Relaxed structures from a DFT study of these cases:
- an O vacancy with added N near the interface of amorphous ZrO2 on amorphous SiO2
- an O vacancy near the interface of amorphous ZrO2 on amorphous SiO2

They can include metastable forms and reference structures, such as a clean host or a free molecule. Learned potentials proposed many of the starting structures, and made any amorphous part.

A periodic cell (NO149Si35Zr40, charge +4, net moment 1 μB), relaxed in r2SCAN:
225
Lattice="11 0 0 0 11 0 0 0 24.5741" pbc="T T T"
Si 7.954 2.303 0.232
Zr 3.26 10.725 0.208
O 7.048 3.703 0.306
O 0.649 8.609 0.369
O 1.201 3.233 0.507
Zr 4.324 7.528 0.849
O 7.009 1.202 1.018
Zr 10.692 4.66 1.039
O 9.294 2.738 1.063
O 8.84 5.766 1.097
O 6.23 8.022 1.223
Zr 10.754 10.23 1.213
O 1.563 0.187 1.291
O 8.986 8.62 1.384
Zr 7.223 9.994 1.501
O 3.981 0.758 1.875
Zr 2.257 2.071 2.019
O 3.296 9.105 2.002
O 9.056 0.053 2.05
O 0.57 5.956 2.326
O 4.174 3.216 2.467
O 3.437 6.564 2.469
Zr 7.786 4.863 2.57
Zr 5.661 1.845 2.762
O 0.2 9.014 2.942
O 0.24 1.652 2.973
O 5.822 10.705 3.026
Zr 9.266 1.852 3.089
O 7.389 2.92 3.072
O 9.732 4.164 3.102
Zr 1.734 7.638 3.237
O 7.547 9.046 3.348
O 1.757 3.625 3.382
O 5.889 5.257 3.443
Zr 9.361 8.176 3.437
Zr 3.803 4.891 3.614
Zr 3.708 10.367 3.562
O 2.576 0.99 3.908
O 8.194 6.402 3.893
Zr 0.231 5.027 4.308
O 8.2 0.514 4.465
O 2.13 5.95 4.649
O 10.889 7.112 4.597
O 2.77 8.68 4.627
O 5.368 1.623 4.771
Zr 1.119 2.037 4.917
Zr 6.735 9.994 4.912
O 9.91 2.341 5.195
Zr 6.566 6.119 5.266
O 4.713 10.082 5.326
O 3.768 3.772 5.436
O 9.167 8.938 5.419
O 0.269 0.153 5.524
O 4.476 6.208 5.544
O 6.193 8.098 5.574
O 1.115 3.871 5.844
O 7.148 4.301 5.919
O 9.916 5.245 5.929
Zr 9.286 0.335 6.114
Zr 4.225 8.231 6.236
Zr 4.365 2.078 6.403
O 2.379 1.377 6.533
Zr 8.843 3.628 6.503
Zr 9.948 7.319 6.456
Zr 2.654 5.122 6.57
O 7.44 10.475 6.865
O 7.999 6.705 7.032
O 8.346 1.787 7.227
Zr 1.299 10.667 7.169
O 0.32 8.61 7.255
O 2.769 9.355 7.457
O 4.791 0.436 7.705
O 0.881 5.948 7.656
O 3.263 6.802 7.736
O 5.791 2.668 7.947
O 10.436 0.059 8.023
O 3.211 3.675 8.111
Zr 6.799 0.766 8.232
O 5.069 8.67 8.151
O 0.442 3.096 8.401
O 5.643 5.687 8.388
O 8.973 4.224 8.551
Zr 1.613 7.75 8.578
Zr 7.677 6.014 8.862
O 2.181 0.373 9.015
Zr 4.002 10.212 9.109
Zr 10.975 4.858 9.2
O 9.709 6.686 9.168
Zr 4.947 3.996 9.286
Zr 1.942 2.355 9.375
Zr 4.736 7.215 9.569
O 8.389 1.098 9.722
O 6.079 10.564 9.835
O 6.845 7.477 9.932
O 3.081 8.433 9.875
Zr 10.229 10.838 9.944
O 0.431 9.151 9.972
O 6.866 4.179 10.132
O 4.001 2.322 10.265
O 1.032 6.445 10.251
Zr 8.421 3.012 10.356
O 3.809 5.516 10.523
O 9.003 9.23 10.509
O 0.265 1.419 10.74
O 1.475 3.89 10.801
Zr 10.333 7.632 10.876
O 9.952 4.13 10.962
Zr 7.068 9.302 11.091
O 5.059 8.424 11.38
O 3.867 10.744 11.452
O 8.793 6.65 11.808
Zr 2.106 5.622 11.942
Zr 4.311 1.642 12.041
Zr 0.048 2.828 12.229
N 5.127 4.064 12.227
O 8.837 2.216 12.305
Si 4.176 9.387 12.33
O 7.805 10.749 12.265
O 6.239 1.82 12.518
O 5.807 4.929 12.51
O 0.581 7.076 12.601
O 2.466 2.138 12.68
Si 7.701 1.189 12.963
O 7.146 8.162 13.064
O 2.906 8.761 13.075
Si 8.302 7.005 13.285
O 0.891 4.402 13.41
O 3.301 6.07 13.473
O 5.25 9.869 13.491
O 0.255 1.806 13.935
O 9.511 7.778 14.034
O 2.159 10.974 14.032
Si 1.826 1.53 14.09
Si 0.087 7.449 14.14
O 7.691 5.833 14.193
Si 6.188 8.773 14.291
Si 2.239 9.43 14.42
O 7.793 1.036 14.563
O 0.791 8.795 14.629
O 9.605 4.209 14.703
O 5.3 7.49 14.682
Si 4.249 6.219 14.794
Si 0.176 4.635 14.921
O 4.979 4.774 14.966
O 0.37 6.227 15.132
O 2.693 2.235 15.222
O 7.213 9.526 15.273
Si 8.284 4.893 15.393
O 3.135 9.255 15.717
Si 7.89 10.958 15.775
O 7.151 3.884 15.958
O 0.67 3.906 16.249
O 3.499 6.448 16.213
Si 5.55 3.974 16.273
O 9.413 10.928 16.325
O 4.932 2.483 16.438
O 8.783 5.838 16.589
Si 3.4 2.016 16.676
O 7.051 0.392 17.077
O 3.182 0.498 17.116
O 0.419 1.41 17.145
Si 3.494 9.926 17.149
O 5.07 9.822 17.298
Si 0.946 2.918 17.52
Si 10.082 0.621 17.649
O 5.038 4.789 17.582
Si 4.275 6.231 17.639
O 2.555 2.921 17.713
O 5.481 7.288 17.802
Si 6.314 10.401 18.113
Si 8.922 5.791 18.202
O 2.745 9.145 18.319
O 9.188 1.751 18.421
O 10.295 6.531 18.589
O 7.171 9.096 18.566
O 8.785 4.282 18.73
O 3.229 6.535 18.827
O 10.334 10.48 18.764
O 0.211 3.361 18.888
O 7.742 6.566 18.924
Si 6.577 7.631 18.938
Si 9.655 3.055 19.276
Si 2.677 7.96 19.419
O 5.937 0.211 19.451
O 1.163 7.815 19.841
Si 10.683 7.248 19.981
Si 9.794 10.138 20.261
O 5.952 7.507 20.42
O 9.759 8.526 20.389
O 8.324 10.738 20.578
O 3.541 8.391 20.732
Si 6.866 0.404 20.759
O 9.44 2.86 20.881
O 6.988 1.987 21.031
O 10.572 6.113 21.149
O 10.807 10.844 21.321
Si 4.722 7.548 21.454
Si 8.138 2.773 21.842
O 4.103 6.11 21.867
O 6.107 10.723 22.019
O 7.642 4.241 22.313
O 0.947 1.827 22.736
Si 10.762 6.521 22.703
O 1.106 7.48 22.656
Si 0.361 0.3 22.752
O 5.339 8.308 22.778
O 2.554 4.036 22.891
O 5.124 4.061 23.133
Si 3.832 5.046 23.072
O 1.661 10.259 23.09
O 9.467 7.356 23.174
Si 6.07 9.693 23.23
O 8.334 1.971 23.267
Si 6.601 4.559 23.516
Si 1.929 2.748 23.647
Si 1.557 8.654 23.632
O 10.941 5.32 23.78
O 6.652 6.098 23.92
O 7.508 9.406 23.942
O 10.371 0.037 23.985
O 3.117 8.638 24.094
O 3.042 1.747 24.308
O 3.747 5.899 24.443
Zr 8.071 7.399 24.499
O 5.255 10.274 24.53

A periodic cell (NO149Si35Zr40, charge +4, net moment 1 μB), relaxed in r2SCAN:
225
Lattice="11 0 0 0 11 0 0 0 24.5741" pbc="T T T"
Si 7.948 2.295 0.24
Zr 3.263 10.72 0.205
O 7.04 3.696 0.314
O 0.655 8.606 0.377
O 1.202 3.226 0.503
Zr 4.323 7.519 0.851
O 7.002 1.194 1.024
Zr 10.691 4.649 1.04
O 9.288 2.732 1.069
O 8.841 5.752 1.089
O 6.228 8.014 1.227
Zr 10.755 10.229 1.218
O 1.565 0.181 1.286
O 8.983 8.609 1.391
Zr 7.217 9.983 1.505
O 3.979 0.751 1.872
Zr 2.254 2.064 2.017
O 3.292 9.095 2
O 9.05 0.043 2.051
O 0.562 5.948 2.329
O 4.168 3.208 2.469
O 3.428 6.553 2.466
Zr 7.782 4.851 2.561
Zr 5.655 1.836 2.758
O 0.197 9.009 2.945
O 0.23 1.632 2.968
O 5.813 10.694 3.026
Zr 9.258 1.841 3.094
O 7.383 2.912 3.074
O 9.726 4.154 3.102
Zr 1.725 7.627 3.233
O 1.741 3.613 3.38
O 5.886 5.251 3.43
Zr 9.356 8.174 3.444
O 7.541 9.042 3.356
Zr 3.801 4.885 3.616
Zr 3.7 10.357 3.559
O 2.568 0.981 3.899
O 8.191 6.396 3.881
Zr 0.217 5.016 4.308
O 8.192 0.504 4.469
O 2.119 5.936 4.648
O 10.883 7.103 4.601
O 2.765 8.665 4.623
O 5.367 1.609 4.766
Zr 1.107 2.022 4.911
Zr 6.72 9.994 4.916
O 9.902 2.33 5.193
Zr 6.562 6.118 5.25
O 4.698 10.078 5.33
O 3.756 3.759 5.434
O 9.171 8.938 5.426
O 0.261 0.14 5.531
O 4.473 6.196 5.523
O 6.179 8.095 5.568
O 1.099 3.856 5.843
O 7.14 4.307 5.918
O 9.904 5.234 5.935
Zr 9.278 0.315 6.116
Zr 4.214 8.216 6.23
Zr 4.352 2.058 6.391
O 2.374 1.355 6.511
Zr 8.827 3.616 6.502
Zr 9.953 7.312 6.461
Zr 2.631 5.106 6.561
O 7.428 10.467 6.871
O 7.995 6.721 7.013
O 8.337 1.775 7.219
Zr 1.294 10.67 7.181
O 0.313 8.611 7.266
O 2.761 9.351 7.46
O 4.79 0.429 7.707
O 0.861 5.941 7.65
O 3.246 6.795 7.708
O 5.775 2.666 7.923
O 10.433 0.071 8.037
O 3.18 3.65 8.102
Zr 6.793 0.771 8.232
O 5.061 8.654 8.15
O 0.435 3.086 8.421
O 5.643 5.697 8.368
O 8.927 4.216 8.558
Zr 1.612 7.737 8.572
Zr 7.669 6.026 8.831
O 2.197 0.39 9.016
Zr 4 10.194 9.099
Zr 4.913 4.005 9.243
Zr 10.945 4.85 9.201
O 9.695 6.686 9.156
Zr 1.932 2.36 9.415
Zr 4.736 7.203 9.582
O 8.379 1.124 9.725
O 6.077 10.571 9.847
O 6.853 7.473 9.93
O 3.077 8.412 9.876
O 0.434 9.169 9.986
Zr 10.226 10.851 9.958
O 6.789 4.154 10.161
O 1.011 6.439 10.237
O 4.024 2.393 10.323
Zr 8.366 3.021 10.391
O 3.77 5.514 10.465
O 8.994 9.229 10.456
O 0.281 1.427 10.768
O 1.44 3.892 10.818
Zr 10.332 7.64 10.864
O 9.909 4.148 10.958
Zr 7.08 9.301 11.087
O 5.07 8.419 11.372
O 3.837 10.711 11.409
O 8.805 6.683 11.829
Zr 2.116 5.618 11.916
Zr 4.36 1.569 12.034
Zr 0.004 2.854 12.241
O 8.856 2.216 12.318
O 5.905 5.721 12.267
Si 4.175 9.376 12.309
O 7.872 10.74 12.256
N 5.821 4.595 12.448
O 6.274 1.8 12.475
O 0.594 7.094 12.586
O 2.593 2.187 12.723
Si 7.719 1.174 12.956
O 7.165 8.204 13.074
O 2.928 8.752 13.085
Si 8.321 7.05 13.306
O 0.902 4.402 13.409
O 3.297 6.081 13.445
O 5.259 9.903 13.449
O 0.299 1.782 13.892
O 9.537 7.834 14.032
O 2.231 10.994 13.995
Si 1.874 1.549 14.072
Si 0.109 7.478 14.124
O 7.724 5.894 14.24
Si 6.183 8.808 14.279
Si 2.266 9.454 14.415
O 7.785 1.04 14.558
O 5.283 7.526 14.648
O 0.817 8.822 14.62
O 9.619 4.208 14.652
Si 4.246 6.242 14.756
Si 0.184 4.653 14.911
O 5.004 4.8 14.898
O 0.375 6.247 15.112
O 2.644 2.25 15.267
O 7.189 9.552 15.285
Si 8.31 4.886 15.38
O 3.148 9.296 15.724
Si 7.881 10.979 15.784
O 7.156 3.885 15.919
Si 5.556 3.992 16.219
O 3.499 6.455 16.177
O 0.65 3.932 16.255
O 9.404 10.95 16.335
O 4.917 2.511 16.405
O 8.857 5.765 16.601
Si 3.391 2.045 16.695
O 7.043 0.419 17.085
O 3.188 0.529 17.155
O 0.414 1.433 17.157
Si 3.491 9.956 17.164
O 5.065 9.847 17.318
Si 0.939 2.943 17.525
O 5.051 4.817 17.524
Si 4.274 6.25 17.605
Si 10.08 0.638 17.66
O 2.549 2.957 17.73
O 5.468 7.318 17.782
Si 6.312 10.425 18.124
Si 8.936 5.776 18.215
O 2.731 9.156 18.316
O 9.187 1.763 18.439
O 10.303 6.523 18.604
O 7.167 9.115 18.567
O 8.767 4.292 18.802
O 3.222 6.54 18.792
O 10.333 10.488 18.766
O 0.204 3.384 18.893
O 7.739 6.584 18.858
Si 6.574 7.644 18.914
Si 9.658 3.061 19.304
Si 2.679 7.961 19.406
O 5.94 0.23 19.465
O 1.172 7.811 19.85
Si 10.691 7.247 19.991
Si 9.797 10.139 20.263
O 5.963 7.487 20.401
O 9.764 8.526 20.388
O 8.328 10.738 20.585
O 3.559 8.385 20.709
Si 6.874 0.413 20.77
O 9.463 2.846 20.909
O 7.002 1.997 21.037
O 10.575 6.112 21.158
O 10.812 10.839 21.324
Si 4.734 7.541 21.438
Si 8.151 2.771 21.858
O 4.108 6.107 21.86
O 6.116 10.735 22.03
O 7.66 4.241 22.331
O 0.952 1.821 22.736
Si 10.767 6.516 22.711
O 1.11 7.474 22.663
Si 0.365 0.294 22.755
O 5.35 8.308 22.757
O 2.56 4.031 22.886
O 5.131 4.058 23.124
Si 3.837 5.043 23.065
O 1.665 10.253 23.092
O 9.472 7.353 23.182
Si 6.075 9.69 23.229
O 8.33 1.96 23.279
Si 6.604 4.556 23.521
Si 1.935 2.744 23.644
Si 1.561 8.648 23.637
O 10.946 5.313 23.784
O 6.65 6.094 23.927
O 7.51 9.398 23.945
O 10.375 0.031 23.987
O 3.123 8.631 24.091
O 3.048 1.742 24.304
O 3.75 5.894 24.437
Zr 8.074 7.392 24.503
O 5.257 10.263 24.53

A periodic cell (NO149Si35Zr40, charge +3, net moment 2 μB), relaxed in r2SCAN:
225
Lattice="11 0 0 0 11 0 0 0 24.5741" pbc="T T T"
Si 7.978 2.334 0.181
O 7.05 3.714 0.23
Zr 3.223 10.741 0.196
O 0.624 8.65 0.364
O 1.194 3.243 0.499
Zr 4.33 7.593 0.821
O 7.011 1.222 0.936
O 9.314 2.761 1.024
Zr 10.686 4.675 1.033
O 8.825 5.787 1.108
O 6.248 8.023 1.226
Zr 10.735 10.286 1.2
O 1.544 0.241 1.275
O 8.99 8.663 1.376
Zr 7.231 10.023 1.493
O 3.949 0.813 1.849
O 9.047 0.114 2.029
Zr 2.242 2.119 2.016
O 3.292 9.185 1.955
O 0.602 5.986 2.281
O 4.181 3.286 2.377
O 3.45 6.66 2.443
Zr 5.675 1.899 2.611
Zr 7.82 4.921 2.63
O 0.215 9.099 2.923
O 0.255 1.664 2.982
O 7.403 2.956 2.972
O 5.812 10.743 2.961
Zr 9.279 1.901 3.099
O 9.763 4.196 3.099
Zr 1.724 7.688 3.197
O 1.731 3.655 3.354
O 5.92 5.349 3.397
Zr 9.372 8.267 3.43
O 7.57 9.15 3.354
Zr 3.868 4.956 3.546
Zr 3.728 10.434 3.536
O 8.24 6.502 3.909
O 2.642 1.074 3.967
Zr 0.298 5.075 4.287
O 8.244 0.592 4.453
O 10.924 7.177 4.527
O 5.502 1.657 4.619
O 2.179 6.003 4.613
O 2.803 8.746 4.567
Zr 1.13 2.081 4.929
Zr 6.725 10.136 4.906
O 9.959 2.406 5.211
O 3.816 3.772 5.261
Zr 6.62 6.2 5.281
O 4.694 10.234 5.345
O 9.183 8.988 5.425
O 0.293 0.197 5.508
O 4.537 6.224 5.519
O 6.18 8.204 5.483
O 7.295 4.352 5.687
O 1.189 3.904 5.85
O 10.031 5.322 5.896
Zr 9.286 0.445 6.166
Zr 4.492 2.119 6.226
Zr 4.215 8.276 6.16
Zr 9.915 7.354 6.393
Zr 8.913 3.715 6.531
Zr 2.768 5.162 6.537
O 2.364 1.472 6.644
O 7.378 10.654 6.833
O 8.005 6.7 7.005
Zr 1.226 10.511 7.125
O 0.424 8.459 7.199
O 8.487 1.871 7.333
O 2.834 9.374 7.394
O 6.023 2.728 7.58
O 3.346 6.857 7.667
O 3.554 3.697 7.813
O 4.681 0.702 7.861
O 1.12 5.751 7.881
O 5.139 8.723 8.026
O 10.403 10.913 7.95
Zr 6.831 0.883 8.371
O 9.166 4.385 8.434
O 5.697 5.669 8.48
O 0.53 3.026 8.596
Zr 2.269 2.248 8.658
Zr 1.647 7.647 8.662
Zr 7.827 6.026 8.943
O 2.074 0.256 8.972
Zr 3.993 10.207 9.039
Zr 5.311 3.717 9.195
O 9.795 6.74 9.246
Zr 0.028 4.786 9.394
Zr 4.931 7.319 9.414
O 6.106 10.406 9.68
O 8.502 0.961 9.763
O 3.169 8.406 9.806
O 6.958 7.608 9.858
O 0.438 9.077 9.88
Zr 10.293 10.826 9.962
O 3.676 2.616 10.099
O 7.149 4.408 10.056
O 6.143 2.115 10.263
O 1.054 6.526 10.411
Zr 8.217 2.795 10.669
O 3.766 5.811 10.838
O 9.114 9.379 10.912
O 0.141 1.196 11.028
O 9.922 3.857 11.015
O 1.475 4.125 11.016
Zr 10.351 7.691 10.965
Zr 7.072 9.374 11.114
N 4.656 4.976 11.203
O 5.099 8.417 11.37
O 3.922 10.716 11.374
Zr 4.348 1.674 11.746
O 8.807 6.657 11.852
Zr 0.341 2.823 12.149
Zr 1.899 5.732 12.249
Si 4.153 9.353 12.298
O 7.144 10.929 12.324
O 2.559 2.108 12.638
O 8.199 2.326 12.56
O 0.434 7.122 12.773
O 2.79 8.761 12.946
O 7.116 8.152 13.085
Si 7.152 1.274 13.233
O 5.657 1.928 13.157
Si 8.251 6.975 13.318
O 0.843 4.474 13.576
O 3.261 6.106 13.63
O 5.087 9.718 13.599
O 0.379 1.877 13.919
Si 1.932 1.519 14.066
O 2.191 10.949 14.062
O 7.653 5.742 14.156
O 9.385 7.749 14.197
Si 10.962 7.487 14.326
Si 6.13 8.694 14.325
Si 2.218 9.393 14.37
O 7.58 0.966 14.742
O 0.744 8.832 14.686
O 5.365 7.361 14.783
O 9.586 4.212 14.928
Si 4.272 6.142 14.888
O 4.957 4.674 14.993
Si 0.144 4.651 15.078
O 2.741 2.222 15.236
O 0.296 6.262 15.304
O 7.136 9.438 15.337
Si 8.212 4.906 15.449
O 3.15 9.113 15.638
Si 7.797 10.852 15.874
O 7.134 3.849 16.023
Si 5.531 3.866 16.294
O 3.535 6.376 16.315
O 9.354 10.863 16.33
O 0.738 3.909 16.36
O 4.974 2.356 16.485
O 8.58 5.958 16.624
Si 3.436 1.895 16.664
O 3.208 0.353 17.02
O 0.397 1.349 17.112
Si 3.478 9.776 17.082
O 7.022 0.234 17.228
O 5.035 9.622 17.376
Si 0.988 2.819 17.546
Si 10.053 0.577 17.623
O 4.996 4.638 17.629
Si 4.293 6.101 17.727
O 2.59 2.74 17.755
O 5.542 7.098 17.928
Si 8.916 5.802 18.2
O 2.663 9.014 18.229
Si 6.251 10.234 18.212
O 9.174 1.714 18.399
O 8.902 4.25 18.588
O 10.291 6.567 18.553
O 7.146 8.966 18.686
O 10.303 10.447 18.755
O 0.268 3.227 18.937
O 3.236 6.446 18.9
O 7.802 6.459 19.129
Si 6.602 7.49 19.071
Si 9.682 3.013 19.233
Si 2.671 7.899 19.401
O 5.846 0.071 19.529
O 1.173 7.762 19.882
Si 10.673 7.241 19.972
Si 9.766 10.133 20.255
O 9.769 8.524 20.405
O 5.963 7.395 20.545
O 8.286 10.707 20.583
O 3.574 8.416 20.663
Si 6.827 0.372 20.774
O 9.404 2.873 20.83
O 6.961 1.964 20.983
O 10.537 6.105 21.138
O 10.771 10.877 21.3
Si 4.677 7.557 21.484
Si 8.104 2.775 21.784
O 3.984 6.162 21.907
O 6.09 10.765 22.084
O 7.587 4.242 22.23
Si 0.329 0.327 22.73
O 0.92 1.853 22.717
Si 10.727 6.524 22.689
O 1.066 7.49 22.656
O 5.28 8.336 22.806
O 2.52 4.068 22.906
O 5.093 4.103 23.103
Si 3.793 5.076 23.101
O 1.623 10.279 23.066
O 8.348 1.998 23.213
O 9.442 7.368 23.169
Si 6.043 9.702 23.261
Si 6.586 4.578 23.46
Si 1.911 2.759 23.633
Si 1.515 8.675 23.618
O 10.906 5.322 23.765
O 6.665 6.12 23.854
O 7.491 9.408 23.94
O 10.342 0.07 23.963
O 3.077 8.659 24.066
O 3.034 1.756 24.26
O 3.755 5.917 24.48
Zr 8.057 7.405 24.509
O 5.228 10.254 24.571

A periodic cell (NO149Si35Zr40, charge +3, net moment 2 μB), relaxed in r2SCAN:
225
Lattice="11 0 0 0 11 0 0 0 24.5741" pbc="T T T"
Zr 8.021 7.333 0.033
Zr 3.233 10.777 0.136
Si 7.999 2.322 0.156
O 7.005 3.624 0.158
O 0.657 8.668 0.399
O 1.187 3.263 0.501
Zr 4.333 7.617 0.762
O 7.053 1.193 0.923
O 9.335 2.75 1.006
Zr 10.629 4.656 1.073
O 1.58 0.268 1.249
O 6.248 8.025 1.216
Zr 10.768 10.319 1.213
O 8.748 5.783 1.334
O 9.008 8.663 1.385
Zr 7.255 10.028 1.468
O 3.964 0.857 1.8
O 3.3 9.198 1.899
O 9.066 0.105 2.032
Zr 2.256 2.148 1.999
O 0.632 5.957 2.271
O 4.221 3.344 2.386
O 3.489 6.67 2.41
Zr 5.706 1.93 2.542
O 7.427 2.981 2.936
O 0.248 9.124 2.922
O 5.812 10.739 2.901
O 0.27 1.607 2.963
Zr 7.887 4.974 3.012
Zr 9.295 1.897 3.083
Zr 1.73 7.683 3.132
O 9.84 4.148 3.175
O 7.574 9.16 3.346
O 1.707 3.612 3.371
Zr 9.386 8.311 3.425
O 5.972 5.452 3.549
Zr 3.75 10.446 3.465
Zr 3.974 5.023 3.567
O 2.704 1.098 3.966
O 8.344 6.626 4.196
Zr 0.381 5.062 4.3
O 8.259 0.611 4.427
O 5.561 1.635 4.541
O 10.987 7.178 4.48
O 2.827 8.75 4.504
O 2.241 5.997 4.604
Zr 1.157 2.054 4.917
Zr 6.718 10.168 4.86
O 10.019 2.367 5.225
O 3.869 3.763 5.252
O 4.686 10.269 5.309
O 7.584 4.385 5.415
O 6.177 8.203 5.447
O 9.282 9.091 5.405
O 0.343 0.151 5.492
O 4.54 6.225 5.563
Zr 6.628 6.219 5.587
O 1.255 3.874 5.863
O 10.179 5.314 5.992
Zr 9.321 0.375 6.119
Zr 4.494 2.047 6.119
Zr 4.184 8.301 6.089
Zr 9.967 7.373 6.304
Zr 9.023 3.683 6.526
Zr 2.812 5.14 6.538
O 2.36 1.443 6.653
O 7.402 10.617 6.767
O 8.137 6.723 7.061
Zr 1.249 10.494 7.128
O 0.472 8.388 7.208
O 8.51 1.84 7.278
O 6.036 2.762 7.35
O 2.867 9.377 7.375
O 3.397 6.865 7.648
O 4.701 0.728 7.843
O 3.578 3.673 7.81
O 5.189 8.764 7.932
O 10.429 10.873 7.941
O 1.247 5.672 7.985
O 5.932 5.692 8.105
Zr 6.867 0.897 8.296
O 9.12 4.246 8.535
O 0.576 2.975 8.639
Zr 2.331 2.224 8.654
Zr 1.685 7.599 8.702
O 2.117 0.244 8.992
Zr 5.388 3.752 9.011
Zr 7.928 6.019 9.004
Zr 4.043 10.211 9.011
Zr 5.003 7.301 9.231
O 9.905 6.639 9.318
Zr 0.108 4.738 9.471
O 8.569 0.954 9.711
O 6.127 10.417 9.656
O 6.982 7.606 9.787
O 3.255 8.358 9.755
O 6.338 2.19 9.89
O 0.478 9.039 9.897
Zr 10.297 10.815 9.958
O 3.801 2.571 10.134
O 7.032 4.546 10.14
N 4.174 5.386 10.29
Zr 8.246 2.871 10.492
O 1.152 6.493 10.504
O 9.131 9.34 10.873
Zr 10.403 7.672 11.001
O 0.114 1.183 11.072
O 9.895 3.94 11.06
O 1.411 4.047 11.096
Zr 7.077 9.351 11.077
O 5.109 8.387 11.318
O 3.875 10.686 11.334
O 3.912 5.282 11.485
Zr 4.098 1.644 11.841
O 8.79 6.686 11.853
Zr 0.177 2.786 12.222
Si 4.14 9.311 12.237
O 7.2 10.89 12.287
O 8.241 2.304 12.396
Zr 1.844 5.651 12.373
O 2.384 2.12 12.738
O 0.39 7.079 12.826
O 5.671 1.929 12.931
O 2.773 8.753 12.919
Si 7.176 1.285 13.099
O 7.08 8.145 13.075
Si 8.227 6.987 13.321
O 5.059 9.728 13.535
O 0.759 4.42 13.659
O 3.086 6.188 13.81
O 0.214 1.814 13.998
O 2.12 10.927 14.045
Si 1.765 1.475 14.154
O 7.638 5.757 14.175
O 9.348 7.771 14.214
Si 6.093 8.718 14.294
Si 10.917 7.477 14.367
Si 2.202 9.366 14.351
O 7.521 1.036 14.651
O 0.736 8.805 14.701
O 5.314 7.401 14.783
O 9.518 4.197 15.024
O 4.87 4.729 15.035
Si 4.201 6.211 14.973
Si 0.072 4.644 15.158
O 2.614 2.17 15.3
O 7.094 9.5 15.279
O 0.217 6.256 15.36
Si 8.15 4.936 15.497
O 3.137 9.125 15.626
Si 7.733 10.928 15.802
O 7.055 3.886 16.046
Si 5.455 3.891 16.314
O 9.284 10.926 16.287
O 4.897 2.375 16.449
O 0.706 3.919 16.425
O 3.532 6.453 16.425
Si 3.382 1.875 16.699
O 8.514 5.994 16.671
O 3.213 0.329 17.061
O 0.358 1.348 17.117
Si 3.466 9.747 17.089
O 6.934 0.279 17.155
O 5.024 9.567 17.364
Si 9.993 0.591 17.6
Si 0.952 2.805 17.588
O 4.932 4.618 17.676
O 2.552 2.711 17.807
Si 4.307 6.112 17.809
O 5.6 7.054 17.963
Si 8.901 5.822 18.238
O 2.654 8.991 18.243
Si 6.241 10.237 18.16
O 9.114 1.729 18.371
O 8.868 4.263 18.592
O 10.301 6.551 18.575
O 7.178 8.989 18.616
O 10.248 10.454 18.724
O 0.223 3.202 18.971
O 3.28 6.467 18.999
Si 6.637 7.533 19.089
Si 9.629 3.01 19.23
O 7.838 6.505 19.211
O 5.834 0.051 19.491
Si 2.668 7.915 19.454
O 1.17 7.745 19.919
Si 10.664 7.236 19.999
Si 9.748 10.141 20.239
O 9.772 8.535 20.401
O 5.965 7.522 20.55
O 8.264 10.694 20.566
O 3.551 8.459 20.719
Si 6.797 0.332 20.757
O 9.349 2.849 20.815
O 6.908 1.919 21.003
O 10.489 6.117 21.176
O 10.742 10.903 21.281
Si 4.673 7.578 21.498
Si 8.061 2.743 21.778
O 3.996 6.159 21.86
O 6.066 10.674 22.044
O 7.523 4.209 22.194
Si 0.294 0.341 22.721
O 0.875 1.871 22.72
Si 10.656 6.538 22.731
O 1.008 7.488 22.695
O 2.462 4.103 22.879
O 5.278 8.279 22.865
O 1.588 10.291 23.045
O 5.034 4.1 23.094
Si 3.754 5.094 23.067
O 8.378 1.972 23.191
O 9.377 7.378 23.218
Si 6.057 9.661 23.265
Si 6.542 4.534 23.445
Si 1.877 2.786 23.617
Si 1.497 8.691 23.617
O 10.799 5.327 23.812
O 6.661 6.067 23.871
O 10.327 0.06 23.966
O 3.07 8.694 24.015
O 7.497 9.373 23.95
O 3.025 1.788 24.208
O 3.705 5.958 24.429
O 5.232 10.257 24.55
